DFT results

compound  space group  case  method  result
Sr2Si2As3P  C2, no. 5  -  DFT-r2SCAN  V/N 25 Å³ per atom
InAl3P2Sb2  Cm, no. 8  -  PET-MAD-S 1.6 (machine-learned potential)  E_f -0.4 eV per atom
SrRuO3 (SRO)  I4/mcm, no. 140  ε_biax = +1% in the (110) plane, all other strains zero  DFT-r2SCAN  lowest Γ-point phonon frequency excluding acoustic modes (imaginary reported as negative) -80.78 1/cm
W2IrPt  P4/mmm, no. 123  -  MS-B86bl  V/N 15 Å³ per atom